rVV10 gives aluminum diboride [P6/mmm, No. 191] a lowest q = 0 optical phonon frequency ν_opt (minus sign if imaginary) of 272.8 cm⁻¹.

PBEsol predicts that ZrPd2Sn [P63/mmc] (remark: without LO-TO splitting) has a highest phonon wavenumber at q = 0 (without LO–TO splitting) of 204 cm⁻¹.

PBEsol predicts that Cu2ScAlSe4 [I-42m] (+1.5% biaxial strain in the (001) plane) (remark: doubtful) has a static dielectric constant of 11.4.

HSE06 gives GeMgO8P2 [C2/m, No. 12] (+2% [001] uniaxial strain) a calculated direct band gap of 5.683 eV.

PBEsol gives KLiO2Pd [C2/m, No. 12] a formation energy from the elements of -1.12 eV per atom.

B1WC gives stannite Ag2CdSe4Sn ((110) plane strained biaxially by +4.5%) a volume of 28.3 Å³/atom.

LDA predicts that wurtzite cadmium selenide (+3.38% [1-100]/[0001] shear strain) has an E_strain of 1.103 meV per atom and a shear stress τ of 0.388 GPa.

HSE06 predicts that CdZn2S2Te [Imm2] has a calculated band-gap energy of 1.48 eV.

MACE-MPA-0 (machine-learned potential) gives V2AuCu [P4/mmm] an elastic stiffness coefficient c44 of 104.5 GPa, a ν_H of 0.317, a longitudinal sound velocity v_l (polycrystalline) of 4.812 km s⁻¹, a polycrystalline transverse sound velocity of 2.493 km s⁻¹ and a θ_D from elastic constants of 342.8 K.

HSE06+BSE gives manganese carbodiimide [R-3m, No. 166] an E_B of the lowest-lying direct exciton of 0.495 eV, an energy of the lowest optically active exciton of 3.462 eV and an index of refraction at 589 nm (excitons included) of 2.290.

r²SCAN predicts that NiPtCl6 [R-3] (remark: without LO-TO splitting) has a highest phonon wavenumber at q = 0 (without LO–TO splitting) of 336 cm⁻¹.

PBEsol+DMFT predicts that VW2 [I4/mmm, No. 139] (+3% [001]/[110] shear strain) has a calculated band-gap energy of 0.00 eV.

PBEsol gives CN2Ta3Ti3 [P3m1, No. 156] a formation energy from the elements of -1.05 eV per atom.

PBEsol predicts that AlB2GaO7Sr [R3, No. 146] ((0001) plane strained biaxially by -1.5%) (remark: without LO-TO splitting) has a highest phonon wavenumber at q = 0 (without LO–TO splitting) of 1286 cm⁻¹.

PET-OMAD-S (machine-learned potential) gives ordered K0.25Na0.25Li0.5BeSb0.25P0.75 [Cm, No. 8] a θ_D from elastic constants of 404.8 K.

optPBE-vdW predicts that ordered Sn0.5Ge0.5 [P-6m2, No. 187] has a DOS within ~0.2 eV of E_F of 0.054 states/eV per atom.